Computed values

Crystal  Case  Method  Energy released on O2 uptake [eV per molecule]  O2 uptake by weight in the first reaction step [%]
antiperovskite Sc3AlN  species: O2  DFT (r2SCAN)  12.27  18.2
C49 HfGe2  species: O2  DFT (r2SCAN)  9.97  9.9